Computed values

intermetallic Zr2Ti2PbSn in I4mm
functional: WC
remark: doubtful: it includes the strain energy of another functional's geometry
ΔH_f: -0.36 eV atom⁻¹